First-principles data

binary-encounter-Bethe (BEB) theory on G0W0 levels//ωB97X-D3(BJ) run on gaseous Ti(NHtBu)(OMe)3, name: (tert-butylamido)trimethoxotitanium (remark: not checked against measurements) finished: total cross section for ionization by electron impact at 70 eV = 33.1 Å², total cross section for ionization by electron impact at 100 eV = 32.7 Å², total cross section for ionization by electron impact at 200 eV = 26.4 Å², total cross section for ionization by electron impact at 500 eV = 15.8 Å², total cross section for ionization by electron impact at 1000 eV = 9.61 Å²
binary-encounter-Bethe (BEB) theory on G0W0 levels//ωB97X-D3(BJ) run on gaseous SiCpCl3, name: trichloro(cyclopentadienyl)silane (remark: not checked against measurements) finished: total cross section for ionization by electron impact at 70 eV = 24.6 Å², total cross section for ionization by electron impact at 100 eV = 23.6 Å², total cross section for ionization by electron impact at 200 eV = 18.3 Å², total cross section for ionization by electron impact at 500 eV = 10.5 Å², total cross section for ionization by electron impact at 1000 eV = 6.31 Å²